First-principles data

HSE06+D3(BJ)//r²SCAN+rVV10 run on a 2-atom Pt cluster on Si(111), with one CH3 on each top Si atom, lowest form found, unreacted with the surface (remark: the same calculation in r2SCAN+rVV10 missed its lab check; rests on an intact structure that is metastable against reacting with the surface) finished: binding energy per atom relative to free atoms (positive = bound) = 1.98 eV